Calculated properties

PET-OMat-S (machine-learned potential) run on strontium bismuth oxide (SrBi₂O₆) (No. 162), (11-20) face, 11.1-Å-thick slab finished: surface energy σ = 0.92 J/m2
vdW-DF run on C14 YOs2 (P63/mmc), (10-10) surface, 13.6 Å film (remark: doubtful: it includes the strain energy of another functional's geometry) finished: surface energy σ = 2.15 J/m2
r2SCAN run on AlW2 (Fmmm), (001) surface, 13.1 Å film (remark: doubtful: it includes the strain energy of another functional's geometry) finished: surface energy σ = 3.96 J/m2
LDA run on 2H delafossite copper indium oxide, (11-20) face, 6.6-Å-thick slab (remark: doubtful: it includes the strain energy of another functional's geometry) finished: surface energy σ = 1.06 J/m2
LDA run on intermetallic PbBi (No. 225), (001) face, 6.4-Å-thick slab (remark: doubtful: it includes the strain energy of another functional's geometry) finished: surface energy σ = 0.28 J/m2
MACE-MPA-0 (machine-learned potential) run on ScVAlAs (Pmn21), (100) surface, 3.7 Å film finished: surface energy σ = 1.04 J/m2
RPBE run on intermetallic Li₃Ag (No. 194), (0001) face, 7.0-Å-thick slab (remark: doubtful: it includes the strain energy of another functional's geometry) finished: surface energy σ = 0.59 J/m2
SevenNet-0 (machine-learned potential) run on thorium silicide (Th₃Si₂) (No. 127), (101) face, 5.4-Å-thick slab finished: surface energy σ = 1.19 J/m2
LDA run on intermetallic TiTaAl₄ (No. 38), (010) face, 3.9-Å-thick slab finished: surface energy σ = 2.07 J/m2
r2SCAN run on Bi2NbVO8 (I-4m2), (100) surface, 11.1 Å film finished: surface energy σ = 0.38 J/m2
PET-OMat-S (machine-learned potential) run on lead tin sulfide (Pb₃Sn₂S₅) (No. 12), (010) face, 4.2-Å-thick slab finished: surface energy σ = 0.13 J/m2
r2SCAN run on corundum-type lutetium sesquisulfide, (0001) face, 9.0-Å-thick slab finished: surface energy σ = 0.31 J/m2
SevenNet-l3i5 (machine-learned potential) run on AuSn2 (Pbca), (100) surface, 6.9 Å film finished: surface energy σ = 0.32 J/m2
LDA run on ordered Ta₀.₂₅Nb₀.₇₅ (No. 225), (110) face, 11.7-Å-thick slab (remark: doubtful: it includes the strain energy of another functional's geometry) finished: surface energy σ = 2.48 J/m2
PBE+D3(BJ) run on cesium potassium tin chloride (CsKSnCl₆) (No. 216), (110) face, 14.9-Å-thick slab (remark: doubtful: it includes the strain energy of another functional's geometry) finished: surface energy σ = 0.18 J/m2
PBE run on CuPt-ordered In₀.₅Al₀.₅P (No. 160), (11-20) face, 6.1-Å-thick slab finished: surface energy σ = 0.74 J/m2
PBEsol run on intermetallic W₂Mo (No. 67), (110) face, 3.8-Å-thick slab (remark: doubtful: it includes the strain energy of another functional's geometry) finished: surface energy σ = 3.65 J/m2
PBEsol run on Nb₂CN (No. 166), (10-10) face, 5.4-Å-thick slab finished: surface energy σ = 2.92 J/m2
LDA run on potassium platinum carbide (K₂PtC₂) (No. 164), (11-20) face, 10.2-Å-thick slab (remark: doubtful: it includes the strain energy of another functional's geometry) finished: surface energy σ = 0.49 J/m2
r2SCAN run on NaTl-type lithium aluminide, (110) face, 6.7-Å-thick slab (remark: doubtful: it includes the strain energy of another functional's geometry) finished: surface energy σ = 0.81 J/m2
r²SCAN+D3(BJ) run on D023 ZrAl3 (I4/mmm), (100) surface, 8.0 Å film finished: surface energy σ = 2.08 J/m2
PBEsol run on ordered RbBr₀.₅I₀.₅ (No. 123), (110) face, 7.1-Å-thick slab finished: surface energy σ = 0.09 J/m2
r2SCAN run on ordered ZnS₀.₇₅Se₀.₂₅ (No. 156), (11-20) face, 3.8-Å-thick slab finished: surface energy σ = 0.38 J/m2
AM05 run on Cd2Hg2SeTe3 (P3m1), (11-20) surface, 4.5 Å film (remark: doubtful: it includes the strain energy of another functional's geometry) finished: surface energy σ = 0.15 J/m2